Ir4SiGe (space group P21/c) (2 + 2 superlattice) was studied in r²SCAN, where its mean bond length at the Si site for 7-fold coordination equals 2.481 Å and its mean bond length at the Ge site for 7-fold coordination equals 2.537 Å.
Within PBEsol, triclinic Co1 Ge2 Pd1 Pt6 Si2 (space group P1, No. 1) ((2,2) superlattice) is found to have a mean bond length at the Si site for 7-fold coordination of 2.452 Å.